Computed values

We ran HISS on fluorine substituting for oxygen in amorphous InGaZnO$_4$ with a low density of 4.75 g/cm³ (original O-site coordination: Ga, Zn and In at 1.83, 2.00 and 2.06 Å, respectively) (remark: a learned potential made the glass; not checked against measurements; one site in one model; includes a lasting rearrangement of the glass) and found that its charge-state transition level (+/−) under the CBM is 0.18 eV.